Computed values

Q: What does PBEsol give for Hf2TiMoC4 (C2/m) (-1% uniaxial strain along [010])?
A: The average volume per atom is 11.0 Å3/atom.

Q: What does SevenNet-0 (machine-learned potential) give for ordered Zr0.25Ti0.75O2 (Immm, no. 71)?
A: The average volume per atom is 11.4 Å3/atom.

Q: What does Stillinger-Weber (force field) give for Hg3STe2 (I-4m2)?
A: The average volume per atom is 30.6 Å3/atom.

Q: What does r2SCAN give for Ba2OsInO6 (Fm-3m) (remark: not the ground state)?
A: The average volume per atom is 14.0 Å3/atom.